Simulation summary

compound, symmetry, case, method, remark, result, measured
MgInCrS4, #74, -, "PBEsol+U, on the structure from r2SCAN, of the electrons alone, at long wavelengths", -, Δn 0.148; n 2.686, -
CrUO4, #60, -, r2SCAN, -, G-modulus 73 GPa; Young modulus 194 GPa, -
Mg2SnGeP4, #82, -, r2SCAN, -, "max. principal κL (300 K, BTE, r2SCAN) 19.20 W/m-K", -
SrCu2SiSe4, #23, -, "HSE06 with independent particles, at long wavelengths", -, HSE06 independent-particle birefringence in the long-wavelength limit 0.105; long-wavelength refractive index (HSE06-IPA) 2.49, -
Na3FeO3, #14, -, HSE06, -, calculated energy gap 3.77 eV, -
YZr4N4, #12, spin-orbit: if heavy, r2SCAN, -, "r2SCAN resistivity of a square wire of width 8 nm at 300 K, including any spin-orbit correction 57.4 μΩ-cm", -
Cu7Ag, #225, -, r2SCAN, -, "electron–phonon coupling constant times mean square phonon energy (r2SCAN, including any spin–orbit correction) 50 meV²; electron-phonon-coupling-weighted log-average phonon energy 16.7 meV", -
HgZnSi2P4, #82, -, r2SCAN, -, "lattice thermal conductivity along the a axis at 300 K from the Boltzmann transport equation with r2SCAN 8.84 W/m-K; lattice contribution to the thermal conductivity along b at 300 K (Boltzmann transport, r2SCAN meta-GGA) 8.84 W/m-K; c-axis lattice thermal conductivity at 300 K from the Boltzmann transport equation with r2SCAN 7.92 W/m-K; phonon mean free path at which the normalized cumulative κL reaches 0.5 (BTE with r2SCAN, T = 300 K) 489.6 nm; average LTC at 300 K excluding isotope scattering, from r2SCAN Boltzmann transport calculations 8.72 W/m-K; fractional four-phonon contribution to the inverse lifetime of heat-carrying phonons at 300 K from Boltzmann transport theory at the r2SCAN level 15.0 %", -
alpha-GeS, -, "gap: HSE06, wavelength: 589, thickness: 500", "r2SCAN+rVV10 with independent particles and HSE06's gap, where absorption reaches 1 per μm", 0.68 eV above the gap, E(α = 1 μm⁻¹) 2.37 eV, -
(0001)-oriented CsAs3O8 surface, #147, -, r2SCAN, -, surface energy γ 0.31 J/m2, -
Fe2Pt5, C2/c, -, r2SCAN, -, cell volume per atom 14.7 A^3/atom, -
NaInCl3, P21, (001) surface, r2SCAN, -, valence band maximum below the vacuum level 6.03 eV, -
NaNi4H8, #119, -, "r2SCAN, harmonic", -, "frequency of the lowest-lying optic mode at the Brillouin-zone centre (r²SCAN, imaginary taken as negative) -355 1/cm; highest optical phonon frequency at the Gamma point calculated with r2SCAN without LO/TO splitting 1883 1/cm; minimum r2SCAN phonon frequency at cell-doubling zone-boundary points (negative if imaginary) -276 1/cm; largest imaginary phonon frequency (r2SCAN, given as negative, 0 if none) -355 1/cm; ω_max (r2SCAN) 1883 1/cm", -
Mg2CdTe3, #9, -, r2SCAN, -, enthalpy of formation -0.90 eV/atom, -
(100)-oriented TlIn5S6 surface, #11, -, r2SCAN+rVV10, perhaps lowered by a distortion, surface energy γ 0.50 J/m2, -
ThZnAsN, #129, -, DD-r2SCANH with spin-orbit coupling, -, DD-r2SCANH minimum direct gap minus fundamental gap 0.00 eV, -
(11-21)-oriented hexagonal close-packed Zr surface, -, -, r2SCAN, -, surface energy γ 1.84 J/m2, "Zr (α (hcp), P63/mmc): mean surface energy 1.9 J/m²"
CaV2O6, #12, -, HSE06, -, calculated min. direct gap 4.52 eV, -
(211)-oriented HgSb2 surface, #98, -, r2SCAN+rVV10, perhaps lowered by a distortion, surface energy γ 0.34 J/m2, -
LiGeTe2, #2, -, an optimally tuned hybrid with spin-orbit coupling, -, calculated energy gap 1.35 eV, -
HgCd4Te5, I-4, -, r2SCAN+rVV10, -, ρ 6.18 g/cm3; energy above the convex hull of competing phases 3 meV per atom; cohesive energy (E_coh) 2.30 eV/atom, -
MgTiN2, #166, -, HSEsol, -, calculated energy gap 1.24 eV, -
MgV4O10, #2, -, Boltzmann equation in the hybrid HSE06, -, "proportion of lattice thermal conductivity due to interband phonon tunnelling at 300 K (Boltzmann transport, HSE06) 7.16 %; mean fractional phonon linewidth ⟨Γ/ω⟩ at T = 300 K from HSE06 2.4 %", -
MgMnTe2, #122, temperature: 300, Boltzmann equation in r2SCAN, -, "average phonon linewidth-to-frequency ratio at 300 K from the Boltzmann transport equation with r2SCAN 0.99 %; Wigner coherence term as a fraction of the total lattice thermal conductivity at 300 K (r2SCAN, Boltzmann transport) 1.58 %", -